DFT results

- a-SiO2 with a surface OH coverage of 4.1 per nm², reaction O-[C3H9Si]* + ZrCl4 → O-ZrCl3* + [C3H9Si]Cl at a full inhibitor layer of (dimethylamino)trimethylsilane (bound by SiMe3(NMe2) + H* → SiC3H9* + C2H7N; 2.8 per nm²), less one molecule per cell,, 1.45 nm² cell: r²SCAN+rVV10 (remark: not checked against measurements; one patch of a glass that a learned potential made; the slab has a lower form) transition-state energy (relative to the separated reactants) 0.73 eV, activation barrier (from the adsorbed state) 1.66 eV, reaction energy (from the separated reactants to the adsorbed products) -0.73 eV, reaction energy (from the separated reactants to the separated products) -0.23 eV